Computed values

At the spin-polarised G₀W₀@r2SCAN level, magnesium molybdenum oxide (MgMo2O4) in Fd-3m, No. 227 (start: r²SCAN) shows a margin from the conduction edge up to the lowest empty d level by G0W0 from r2SCAN of 0.00 eV.